low-density a-InGaZnO₄ (ρ = 4.75 g/cm³), O atom (neighbours Ga at 1.84 Å (which has 4 O), Ga at 1.88 Å (3 O), In at 2.16 Å (5 O); 2.53 Å from the defect) at an O vacancy holding one H (charge 0; as H on metal; the missing O was bonded to 2 In and 1 Ga; nearest metals Ga at 1.8 Å, In at 2.2 Å, In at 2.4 Å, Ga at 3.3 Å and Zn at 3.3 Å) by LAK on r2SCAN geometries (remark: not checked against measurements; a learned potential made the glass; it may ionize in a larger cell; this form is never the stable one in HSE06) -> one-third of the trace of the ¹⁷O hyperfine tensor -176 MHz, principal value of A(¹⁷O) with the smallest magnitude -167 MHz, intermediate-magnitude principal value of the ¹⁷O hyperfine tensor -168 MHz, principal ¹⁷O hyperfine coupling constant of largest magnitude -195 MHz